{"formula": "low-density amorphous InGaZnO₄ (4.75 g/cm³)", "case": "Ga atom (neighbours O at 1.79, 1.85, 1.86 and 1.94 Å; nearest metal Zn at 2.76 Å; 1.73 Å from the defect) at an O vacancy (charge +2; the missing O was bonded to 2 In and 1 Ga; nearest metals Ga at 1.7 Å, In at 2.5 Å, In at 2.7 Å, Zn at 3.1 Å and In at 3.4 Å)", "xc": "HSE06 on r²SCAN geometries", "remark": "such values missed their lab check; a learned potential made the glass", "quadrupole coupling C_Q of ⁷¹Ga [MHz]": 25.5, "field-gradient asymmetry η": 0.47}